First-principles data

YScIn2N4 in #25, +1.6% axial strain in the [100] direction by optB88-vdW -> mean electron mass 0.18 m_e
Hg2Ta2O7 in #227 by LDA (VWN) -> mean electron mass 0.20 m_e
NbVMoO8 in Cm, +2% uniaxial strain along [001] by DFT (r2SCAN) (remark: doubtful) -> mean electron mass 1.30 m_e
ScAlO3 in #161 by DFT (PBEsol) (remark: doubtful) -> mean electron mass 2.77 m_e
Pb3SeO6 in #63 by LAK -> mean electron mass 0.62 m_e
BaCaTi2O6 in Fm-3m, -2.4% biaxial strain in the (001) plane by DFT (PBEsol) -> mean electron mass 0.53 m_e
Sr2TiSnO6 in I4/m, +3% uniaxial strain along [001], other dimensions held by DFT (PBE) -> mean electron mass 0.54 m_e
Cs2MnSe2 in Ibam, on the lattice of Cs2MnTe2 by DFT (r2SCAN) -> mean electron mass 0.26 m_e
vacancy-ordered double perovskite Cs2PtI6, +0.8% (111) biaxial strain by DFT (r2SCAN) -> mean electron mass 0.42 m_e
BaSrSnZrO6 in #47 by DFT (PBE) -> mean electron mass 0.39 m_e
Sb2S3 in #12, -4.5% axial strain in the [100] direction by revPBE+D3(BJ) (remark: doubtful: the k-points may have missed a band edge, or a crossing of bands) -> mean electron mass 0.16 m_e
Sc3In2GaN6 in #12 by DFT (LDA) -> mean electron mass 0.24 m_e
YGa2N3 in #15 by DFT (r2SCAN) -> mean electron mass 0.19 m_e
Mg2SSe in #156 by vdW-DF-C09 -> mean electron mass 0.22 m_e
SnSi3 in #115 by DFT (PBE) (remark: doubtful: the gap is so narrow that the bands may be inverted) -> mean electron mass 0.26 m_e
K2TaNbO6 in #6 by BLYP -> mean electron mass 0.46 m_e
MgZn3O4 in Pm, +1.5% shear strain between [100] and [001] by PBE+D3 -> mean electron mass 0.21 m_e
SnZnO2 in P4mm by PBE+D3(BJ) (remark: doubtful) -> mean electron mass 0.32 m_e
In4SeS3 in #1, +1.5% (001) biaxial strain by PBE+D3(BJ) -> mean electron mass 0.27 m_e
Ge3Si3N8 in #9, +2% equibiaxial strain in (100), other strain components zero by DFT (PBE) -> mean electron mass 0.34 m_e
CuGaSSe in #9, +2.4% equibiaxial strain in (100), other strain components zero by DFT (r2SCAN) -> mean electron mass 0.09 m_e
HgZnSSe in #160 by DFT (PBE) (remark: doubtful: the gap is so narrow that the bands may be inverted) -> mean electron mass 0.03 m_e
MgSn2ZnO4 in #129 by r2SCAN+D3(BJ) -> mean electron mass 0.41 m_e
BaSrHf2O6 in #123, +2.4% [001] uniaxial strain, lateral dimensions fixed by rev-vdW-DF2 -> mean electron mass 0.47 m_e